First-principles data

monolayer GaSe-type AlSe on a polar monolayer of CuInP2Se6, √3×√3 on 1×1 cells, rotated by 30°, the polar layer strained to fit, as the polar layer's dipole switches from away from GaSe-type AlSe to toward it | HSE06-D3(BJ) on r2SCAN+rVV10 geometries (remark: not checked against measurements) | change in the vacuum-to-vacuum electrostatic potential difference, Δ(φ<sub>above</sub> − φ<sub>below</sub>) 0.710 V